First-principles data

According to r²SCAN+D3(BJ), Ti₃PtS₈ in R3̄m (+4.5% biaxial strain in the (0001) plane) has a computed E_g (direct) of 0.391 eV.
At the RS-DDH level, Rb₂TeCl₄Br₂ in I4/mmm (+1.6% uniaxial strain along [110], other dimensions held) shows a computed E_g (direct) of 4.264 eV.
According to HSE06 hybrid DFT, CdAl₄SbAs₃Se in Pm (+1.5% biaxial strain in the (100) plane) has a computed E_g (direct) of 1.516 eV, a hole effective mass m_h* harmonically averaged over directions of 0.305 m_e, a total energy per atom referenced to zero strain of 4.667 meV atom⁻¹ and a ⟨σ_∥⟩ (tension positive) of 2.020 GPa.
At the DFT (PBEsol) level, ZnN₆ in C2 (at 6 GPa) shows a computed E_g (direct) of 2.697 eV.
According to HSE06 hybrid DFT, Al₄InGaP₄As₂ in Cm (+4.5% uniaxial strain along [001], other dimensions held) has a computed E_g (direct) of 2.155 eV.
At the HSEsol level, a sheet of ScGeBiTe₄ shows a computed E_g (direct) of 1.245 eV.
According to B3LYP, alpha-Zn₃P₂ has a computed E_g (direct) of 1.382 eV. Experiment gives it a band gap of 1.5 eV.
At the r2SCAN meta-GGA level, SrZnBiF in P4/nmm (remark: doubtful: the gap is so narrow that the bands may be crossed or inverted) shows a computed E_g (direct) of 0.099 eV.
At the HSE06 hybrid DFT level, KHg₂F₅ in Immm shows a computed E_g (direct) of 3.781 eV.
At the r2SCAN meta-GGA level, Rb₂PtC₆N₆ in P3̄1m (on the lattice of K2PtC6N6) shows a computed E_g (direct) of 6.119 eV.
At the HSE06+D3(BJ) level, SO₃ in P2₁/c (+2% uniaxial strain along [001]) shows a computed E_g (direct) of 7.628 eV.
At the HSE06+D3 level, CO2 in Pnma shows a computed E_g (direct) of 8.437 eV and a hole effective mass m_h* harmonically averaged over directions of 3.998 m_e.
According to DFT (PBEsol), LiAgAlInS₄ in I4̄ (+0.75% shear strain between [001] and [100]) has a computed E_g (direct) of 1.821 eV.
At the HSE06 hybrid DFT level, Cs2KInCl4 in Cm shows a computed E_g (direct) of 3.793 eV.
At the SG4 level, YLuLa₂O₆ in P3̄m1 shows a computed E_g (direct) of 2.152 eV.
At the HSE06 hybrid DFT level, Ga₄B₃As₇ in R3m shows a computed E_g (direct) of 1.053 eV.
At the vdW-DF-C09 level, Na₂SnBrI₃ in I4mm (at 3 GPa) shows a computed E_g (direct) of 0.428 eV.
At the TM level, melilite-type Ca₂MgSi₂O₇ shows a computed E_g (direct) of 4.874 eV.
According to DFT (PBEsol), ordered KPbAs₀.₅P₀.₅ in R3m has a computed E_g (direct) of 0.678 eV.
According to WC, Ge4Zn2O4Br3Cl in P1 has a computed E_g (direct) of 2.308 eV.
According to PBE0, ZnTe in Pnma (at 0.5 GPa) has a computed E_g (direct) of 3.077 eV. Experiment gives ZnTe (sphalerite, F-43m) at ambient pressure a band gap of 2.25 eV (at Γ).
At the TASK level, ordered Mg₀.₂₅Hg₀.₂₅Zn₀.₅Te₀.₂₅Se₀.₇₅ in Cm (+3% biaxial strain in the (001) plane) shows a computed E_g (direct) of 2.121 eV.
At the DFT-LDA level, ordered Sn₀.₇₅Ge₀.₂₅Se₂ in P3̄m1 shows a computed E_g (direct) of 0.323 eV.
According to revM06, CFN in I4mm has a computed E_g (direct) of 9.662 eV.
At the HSE06+D3 level, W₂TiS₅Te in Cm shows a computed E_g (direct) of 0.853 eV.
According to HSE06 hybrid DFT, ordered Mg₀.₂₅Zn₀.₇₅S₀.₅Te₀.₂₅Se₀.₂₅ in Pm has a computed E_g (direct) of 2.133 eV.
At the HSE06 hybrid DFT level, Cd4ZnHgSe6 in P1 shows a computed E_g (direct) of 1.287 eV.
According to GW (G0W0@r²SCAN), ordered GeSe₀.₂₅Te₀.₇₅ in Pmc2₁ (-1.5% biaxial strain in the (001) plane) has a computed E_g (direct) of 0.520 eV.
At the HSE06 hybrid DFT level, AgGaO₂ in Pna2₁ (+1% biaxial strain in the (100) plane) shows a computed E_g (direct) of 1.931 eV and a median optical excitation energy of 8.826 eV. In experiments on unstrained AgGaO2 (β, Pna21), the band gap is 2.1 eV.
At the rVV10 level, SiCl₂F₃I in Cmce (at 2 GPa) shows a computed E_g (direct) of 2.056 eV.
At the DFT-LDA level, cubic GeTe in Fm3̄m shows a computed E_g (direct) of 0.158 eV.
At the DD-r²SCANH level, C₂₉H₂₃OP in Cc (at 0.5 GPa) shows a computed E_g (direct) of 5.869 eV.